Computed values

Task: estimate the HSEsol result for Mg31SnTe24S8 [Cm].
Answer: magnetic moment 0.00 Bohr magnetons per atom

Q: What does HSE06+D3 give for tetragonal Cs2ZnGeSe4 [I-42m, no. 121]?
A: The magnetic moment is 0.00 Bohr magnetons per atom.

Q: What does r²SCAN give for tetragonal K5TeSe2 [I4/m, no. 87]?
A: The magnetic moment is 0.00 Bohr magnetons per atom.

Task: estimate the r²SCAN result for Sc2CuC [P4/nmm].
Answer: magnetic moment 0.00 Bohr magnetons per atom

Q: What does r²SCAN give for monoclinic Rb4Cu8ScGa11O24 [P2/m, no. 10]?
A: The magnetic moment is 0.00 Bohr magnetons per atom.

Q: What does r²SCAN give for orthorhombic Pt2TlIn [Pmmn, no. 59]?
A: The magnetic moment is 0.00 Bohr magnetons per atom.

Task: estimate the r²SCAN result for Al2Ti5N3 [R-3m].
Answer: magnetic moment 0.00 Bohr magnetons per atom

Task: estimate the r²SCAN result for ZrPt [Cmcm].
Answer: magnetic moment 0.00 Bohr magnetons per atom

Q: What does r²SCAN give for tetragonal Ni3Be2 [P4/mmm, no. 123] (remark: the magnetic order is undecided)?
A: The magnetic moment is 0.13 Bohr magnetons per atom.

Q: What does r²SCAN give for hexagonal K5LiCa3Ge6As12 [P-62m, no. 189]?
A: The magnetic moment is 0.00 Bohr magnetons per atom.

Q: What does HSE06 give for orthorhombic Cr8PaSn7GeAs7O48 [Cmm2, no. 35] (remark: the magnetic order is undecided)?
A: The magnetic moment is 0.08 Bohr magnetons per atom.

Q: What does r²SCAN give for orthorhombic Sr4In [Pbcm, no. 57] (remark: the magnetic order is undecided)?
A: The magnetic moment is 0.20 Bohr magnetons per atom.

Q: What does r²SCAN give for trigonal Ge2O3(TeO3) [P31m, no. 157]?
A: The magnetic moment is 0.00 Bohr magnetons per atom.

Task: estimate the r²SCAN+rVV10 result for paraelectric SbSI.
Answer: magnetic moment 0.00 Bohr magnetons per atom

Q: What does HSE06+D3 give for tetragonal TlIn7P8S32 [I-4, no. 82]?
A: The magnetic moment is 0.00 Bohr magnetons per atom.

Task: estimate the r²SCAN+U result for monoclinic Cr4Sb2O9 [C2/c, no. 15].
Answer: magnetic moment 0.00 Bohr magnetons per atom